First-principles data

the gas-phase dissociative electron attachment e⁻ + Ir(O2CH) → Ir + O2CH⁻ by r2SCAN-D4//ωB97X-D3(BJ) (remark: not checked against measurements; a ground state's spin is unsure) => E$_{th}$ (thermochemical, 0 K) -0.14 eV
Si(100)-(2×1):H with one H per dimer atom versus amorphous SiO$_2$ with 4.1 OH nm⁻², initial uptake of Si2Cl6 after the inhibitor (dimethylamino)trimethylsilane (100 Pa; a full layer wherever it stays), precursor partial pressure 10 Pa by transition-state theory on optB88-vdW//r2SCAN+rVV10 (no better than guessing on published processes) (remark: r2SCAN+rVV10 missed its lab check on sticking probabilities; first steps on ideal surfaces, not a film's selectivity; one patch of a glass that a learned potential made; the limits are for a further step that takes 1 s or no time; the slab has a lower form; this approach missed its lab check on selectivity) => lower bound on log10 of the ratio of the uptake rate on H-terminated Si to that on SiO$_2$ at 250 °C 3.5, upper bound on log10 of the ratio of the uptake rate on H-terminated Si to that on SiO$_2$ at 250 °C 6.8